DFT results

| Formula | Symmetry | System | Method | Remark | Surface energy [J/m²] |
|---|---|---|---|---|---|
| monoclinic Ti$_{3}$CuGa$_{3}$ | C2/m, #12 | (100) slab, thickness t = 9.8 Å | GGA-PBEsol | - | 2.27 |
| tetragonal Ag$_{2}$Sn | I4/mmm, #139 | (100) slab, thickness t = 9.1 Å | GGA-PBEsol | - | 0.79 |
| tetragonal NbMo$_{4}$ | I4/m, #87 | (101) slab, thickness t = 8.6 Å | rev-vdW-DF2 | doubtful: it includes the strain energy of another functional's geometry | 3.35 |
| tetragonal HfCoSi | I4/mmm, #139 | (100) slab, thickness t = 5.5 Å | r2SCAN+rVV10 | - | 2.88 |
| monoclinic V$_{2}$Se$_{3}$ | P2$_{1}$/m, #11 | (010) slab, thickness t = 11.4 Å | PET-OMat-S (machine-learned potential) | - | 0.55 |
| Zn2HgBeS4(11-20) slab | R3m, no. 160 | 7.5 Å thick film | MACE-MPA-0 (machine-learned potential) | - | 0.23 |
| tetragonal Pb$_{4}$CdS$_{5}$ | I4, #79 | (110) slab, thickness t = 19.4 Å | r2SCAN+rVV10+SOC | doubtful: it includes the strain energy of another functional's geometry | 0.39 |
| tetragonal Ti$_{3}$CoZn$_{2}$ | P4/mmm, #123 | (101) slab, thickness t = 11.5 Å | GGA-PBEsol | - | 2.00 |
| tetragonal Ti$_{4}$N$_{3}$ | I4/mmm, #139 | (100) slab, thickness t = 4.2 Å | GGA-PBEsol | - | 1.72 |
| Ti2Co2Cu | P4/mbm | (100) surface, 10.0 Å film | HSE | doubtful: it includes the strain energy of another functional's geometry | 2.35 |
| tetragonal Rh$_{4}$Ni$_{5}$ | I4/mmm, #139 | (100) slab, thickness t = 11.6 Å | SevenNet-0 (machine-learned potential) | - | 2.32 |
| MoPt2-type WPt$_{2}$ | - | (010) slab, thickness t = 5.9 Å | EAM (force field) | - | 2.12 |
| CoBaTe2O8(100) slab | C2/m, no. 12 | 8.5 Å thick film | HSE | - | 0.72 |
| Pt3Sn | P63/mmc | (10-10) surface, 9.8 Å film | MS-PBEl | doubtful: it includes the strain energy of another functional's geometry | 1.21 |
| tetragonal SrIr$_{4}$In$_{6}$ | I$\bar{4}$2m, #121 | (001) slab, thickness t = 15.0 Å | r²SCAN | - | 1.36 |
| Hf6CuTe2 | P-62m | (10-10) surface, 6.5 Å film | r2SCAN+D3(BJ)-ATM | - | 1.53 |